Simulation summary

[r2SCAN ΔSCF on r2SCAN+rVV10 geometries] Ru(0001) (clean surface), surface Ru atom (bonded to H and 9 Ru, and to B of the adsorbate; level with the adsorbate-free surface's top heavy atom; one of 3 alike) beside intact adsorbed BH3, coverage 0.99 per nm² (remark: its lab check passed, but had no case like this): Ru 3d5/2 binding energy (referenced to the Fermi level, calibrated to one measured line) = 279.79 eV, Ru 3d5/2 CLS relative to the substrate component = -0.20 eV, initial-state contribution to the Ru 3d5/2 core-level shift relative to the substrate peak = -0.23 eV, Ru 3d5/2 final-state shift vs. the substrate line = 0.03 eV